According to hybrid DFT (HSE06), Sn₂WZrSe₆S₂ (space group No. 12) (remark: doubtful: the cell and its end members may not have kept one structure) has a ΔH_mix relative to ZrWSn₂S₈ (C2/m) and ZrWSn₂Se₈ (C2/m) of 7.675 meV atom⁻¹.

At the DFT (r2SCAN) level, ZrWSn2Se4S4 (space group P-1) (remark: doubtful: the cell and its end members may not have kept one structure) shows a ΔH_mix relative to ZrWSn₂S₈ (C2/m) and ZrWSn₂Se₈ (C2/m) of -0.841 meV atom⁻¹.